Calculated properties

Q: What does DFT-r2SCAN give for Ru4Ta3Li (I4/mmm)?
A: The volume per atom is 14.9 Å³ per atom.

Task: estimate the DFT-HSE06 result for double perovskite NbAlSr2O6.
Answer: formation enthalpy -3.10 eV per atom

Q: What does DFT-HSE06 give for Sr4W3O13 (P-1)?
A: The formation enthalpy is -2.68 eV per atom.

Task: estimate the DD-RSH-CAM with spin-orbit coupling result for Sn4TiGe3O12 (I-42d).
Answer: calculated DD-RSH-CAM E_g(min. direct) − E_g(fundamental) 0.00 eV